Calculated properties

Zn2TeSe in R3m | derived from AMSET without the carriers' screening of phonons (r²SCAN's bands fitted to HSE06's, with spin-orbit coupling), and from the phonons' Boltzmann equation (r²SCAN) | peak n-type ZT at 900 K with the lattice thermal conductivity scaled from 300 K 0.156
HfCu2Te3 in C2/m, No. 12 | DFT (r2SCAN) | magnetic moment 0.00 μB/atom
Ag2HgGeS4 in Pc | AMSET without the carriers' screening of phonons (r²SCAN's bands fitted to HSE06's, with spin-orbit coupling) | n-type carrier mobility at 600 K computed with AMSET 70 cm² V⁻¹ s⁻¹ | maximum n-type power factor at 600 K (AMSET) 3.2 μW/(cm K²) | AMSET-predicted Seebeck coefficient α at 600 K for 10¹⁹ cm⁻³ electron doping -179 μV K⁻¹ | ZT at optimal n-type doping (T = 600 K, assumed κL) 0.17 | second-best-axis μn at 600 K computed with AMSET 67 cm² V⁻¹ s⁻¹ | electron POP scattering rate at 600 K (undoped crystal) 125.9 per ps
Mn3Hf2Ge in P63/mmc, No. 194 | DFT (r2SCAN) | maximum local moment m_max 3.15 Bohr magnetons | net magnetization 0.00 T | modulus of the electron spin polarization P(EF) 0.00 % | magnetic energy difference ΔE = E_other − EFM (lowest-energy other order) -75 meV per magnetic atom
TiCaGeO5 in C2/c, No. 15 | DFT (r2SCAN) | density 4.13 g/cc | energy relative to competing phases -16 meV/atom | atomisation energy per atom 5.97 eV per atom
Li2Mn3O7 in P-1 | DFT (r2SCAN) | magnetic moment 0.00 μB/atom
AlHoO3 perovskite | r²SCANh | electronic part of the relative permittivity (εel) 3.70 | lowest zone-center optical phonon frequency 102 cm^-1 | frequency of the highest optical mode at the Γ point (LO–TO splitting included) 775 cm^-1
half-Heusler SnPdTi in F-43m, No. 216 | phonons at Γ and the response to a field (r²SCAN) | static relative permittivity supplied to AMSET 27.4 | effective polar optical phonon energy 30 meV
GdLaO2 in R-3m, No. 166, temperature: 300, mass of: O, mass: 48.0 | Boltzmann equation in the hybrid HSE06, with O's mass set to 48 (remark: without scattering by electrons or spins, k-mesh untested; metallic, and in good metals electrons carry most of the heat; the lattice part leaves out scattering by electrons, so may be too high) | average lattice thermal conductivity at 300 K from the Boltzmann transport equation (HSE06, mass of one element changed) 12.06 W m⁻¹ K⁻¹ | lattice thermal conductivity along the most conductive direction at 300 K from the Boltzmann transport equation (HSE06, atomic mass of one element changed) 13.80 W m⁻¹ K⁻¹ | lattice thermal conductivity along the least conductive direction at 300 K (BTE, HSE06, atomic mass of one element changed) 8.58 W m⁻¹ K⁻¹ | κL,max/κL,min at 300 K (HSE06 phonon BTE, mass of one element altered) 1.61 | mean lattice thermal conductivity κl at 300 K from HSE06 Boltzmann transport, with all elements monoisotopic and one assigned a different mass 12.19 W m⁻¹ K⁻¹ | κ_lat(300 K) along the a axis from the BTE with HSE06 force constants and mass substitution on one element 13.80 W m⁻¹ K⁻¹
huntite (CaMg3C4O12), temperature: 300 | Boltzmann equation in the hybrid HSE06 | average lattice thermal conductivity at 300 K from the Boltzmann transport equation (HSE06) 3.70 W m⁻¹ K⁻¹ | lattice contribution to the thermal conductivity at 300 K, minimized over direction (Boltzmann equation, HSE06 hybrid functional) 3.40 W m⁻¹ K⁻¹ | ratio of maximum to minimum directional lattice thermal conductivity at 300 K from the Boltzmann transport equation with HSE06 1.26 | mean relative phonon linewidth at 300 K (BTE, HSE06) 2.47 % | κC/(κP + κC) at 300 K (phonon BTE, HSE06) 17.32 %
zincblende GaSb | Meep, on r²SCAN with the gap of HSE06 | wire grid polarizer contrast ratio at 193 nm 13.9 dB | wire-grid polarizer transmittance at 193 nm 33 %
Y2CaTe4 in C2/m, No. 12 | hybrid DFT (HSE06) | calculated Eg^dir 1.94 eV | calculated band gap with SOC 1.32 eV | density 4.91 g/cc | energy relative to competing phases -2 meV/atom
PdNbTi2 in Fm-3m, No. 225 | DFT (r2SCAN) | density 7.66 g/cc | energy relative to competing phases 92 meV/atom | atomisation energy per atom 5.22 eV per atom | electronic density of states at the Fermi level N(EF) 1.06 per eV per atom
KIrSi in P4/nmm | optB86b-vdW | V/N 22.9 Å^3/atom
HfTe3 in P21/m, scheme: MBD-FI, parts: layers | HSE06+TS (on r²SCAN+D4's structures) | HSE06 exfoliation energy E_exf with TS dispersion correction 28.7 meV/Å²
Mg2SrO3 in Cmc21, No. 36 | hybrid DFT (HSE06) | calculated Eg 4.92 eV
B-Nb2O5 in C2/c, gap: own, wavelength: 589, thickness: 500 | r²SCAN with independent particles and r²SCANh's gap, at long wavelengths | n(0) (IPA) 2.32 | independent-particle birefringence Δn in the long-wavelength limit 0.184; vs lab value: refractive index 2.64 (B, at 632.8 nm)
In3PtSr2 in Cm, No. 8 | DFT (r2SCAN) | density 7.21 g/cc | energy relative to competing phases 40 meV/atom | atomisation energy per atom 3.45 eV per atom | electronic density of states at the Fermi level N(EF) 0.31 per eV per atom
IrNi2 in Immm, No. 71 | DFT (r2SCAN) | current spin polarisation (positive for majority spin) 25 % | smallest principal value of the plasma frequency tensor 4.57 eV | free-carrier plasma frequency along the direction where it is highest 6.74 eV | ρλ product 7.9 10⁻¹⁶ Ω m² | resistivity–mean free path product along the most favorable axis 5.1 10⁻¹⁶ Ω m² | highest ρλ among the transport axes 12.0 10⁻¹⁶ Ω m²
ordered Mg0.6Hg0.4Se in Imm2, No. 44, (152) surface | DFT (r2SCAN) | surface energy γ 0.39 J/m^2
Zn2Ni5Ta in I4/mmm, No. 139 | DFT (r2SCAN) | ΔEf -0.30 eV per atom
CdMg14CuO16 in Pmmm, No. 47 | r²SCAN+U | magnetic moment 0.00 μB/atom
HgAgSbSe2 in P21/m, No. 11, (010) surface | r²SCAN+rVV10 | IP 5.17 eV
Li2SrSiTe4 in I-42m | DFT (r2SCAN) | V/N 30.3 Å^3/atom
Ti4S in P2/c, No. 13 | DFT (r2SCAN) | ΔEf -0.56 eV per atom
ordered Zr0.25Ti0.75SnO3 in I4mm, No. 107 | hybrid DFT (HSE06) | calculated Eg 2.50 eV
TaAl11La6O28 in C2, No. 5 | DFT (r2SCAN) | V/N 12.4 Å^3/atom
Pd4Pt5 in I4/mmm | r²SCAN+rVV10 | density 17.33 g/cc | energy relative to competing phases 16 meV/atom | atomisation energy per atom 5.40 eV per atom | electronic density of states at the Fermi level N(EF) 1.70 per eV per atom
Na2Y2O7B2 in P21/c, No. 14 | DFT (r2SCAN) | magnetic moment 0.00 μB/atom
V2Zr2C3 in C2/m, No. 12 | linear response in r²SCAN | electron-phonon mass enhancement parameter λ 0.39
chalcopyrite AgAlS2 in I-42d | DFT (r2SCAN) | density 3.90 g/cc | energy relative to competing phases -80 meV/atom | atomisation energy per atom 4.00 eV per atom; vs lab value: density 3.94 g/cm³ (chalcopyrite)
Al4CdP4Se in Cm, No. 8 | r²SCANh, of the electrons alone, at long wavelengths | n_max − n_min 0.067 | n 2.638